ScAlN2 in P4/nmm
functional: DFT (r2SCAN)
calculated minimum vertical band gap: 0.638 eV

Mg2Al2S3Te2 in P-3m1, at 1.5 GPa
functional: HSE06+BSE
589 nm refractive index with excitonic contributions included: 2.766